Calculated properties

Compound, Symmetry, experiment, Method, Result
monoclinic ZrCuTlTe3, "P21/m, no. 11", -, r2SCAN meta-GGA, static dielectric constant κ 31
TiO2, P-31m, "TiO2 (phase not stated): formation enthalpy = -944.7 kJ/mol, or -3.264 eV/atom (298 K)", r²SCAN+rVV10, enthalpy of formation -3.3 eV/atom